Simulation summary

Q: What does r2SCAN give for Cu3SbTe2Se2 [C2, no. 5] (remark: doubtful: it includes the strain energy of another functional's geometry)?
A: The energy of mixing ΔE_mix (reference states: Cu3SbSe4 and Cu3SbTe4, both in space group I-42m) is 8.519 meV/atom.

Q: What does r2SCAN give for the (0001) surface of Ni2Se3 [R-3c] (13.0 Å film) (remark: doubtful: it includes the strain energy of another functional's geometry)?
A: The surface formation energy is 0.18 J m-2.

Q: What does PBEsol give for YLuF6 [Fm-3m, no. 225]?
A: The effective mass of electrons is 0.63 m₀.

Q: What does HSE06 give for Mg2ZrO4 [C2/m, no. 12]?
A: The computed band-gap energy is 5.60 eV.